Simulation summary

At the r²SCAN level, a Ga atom (bonded to 5 O; 3.98 Å from the defect) at interstitial H (charge +1; as a hydroxyl; nearest metals Zn at 2.5 Å, In at 2.6 Å, Zn at 2.6 Å, In at 2.8 Å and In at 3.0 Å) in underdense amorphous InGaZnO₄ of density 4.75 g/cm³ (remark: such values missed their lab check; a learned potential made the glass) shows a C_Q (e²qQ/h) of ⁷¹Ga of 9.7 MHz and an electric-field-gradient (EFG) asymmetry η of 0.72.